We ran r2SCAN50 on Cd2ZnSSe2 (space group Cmc21, No. 36) (uniaxial strain ε = -2.4% along [100]) and found that its calculated minimum direct band gap is 4.424 eV.

When Ag2TeBr6 (space group R-3, No. 148) (ordered R-3 structure with 67% unlike-atom pairs) is calculated with r2SCAN+D3(BJ), the mean atomic volume is 29.2 Å3/atom.

We ran DFT (PBEsol) on Co2PdNi3 (space group P2/m) and found that its unit-cell edge length a is 4.357 angstrom, its length of lattice vector b is 2.520 angstrom, its length of lattice vector c is 6.121 angstrom, its mass per unit volume is 9.893 g/cm^3, its nearest-neighbor distance averaged over all atoms is 2.435 angstrom and its conventional unit cell angle β is 90.17 deg.

We ran CHGNet 0.3.0 (machine-learned potential) on TiCoSi (space group Pnma) (-2% uniaxial strain along [100]) and found that its mean atomic volume is 13.1 Å3/atom.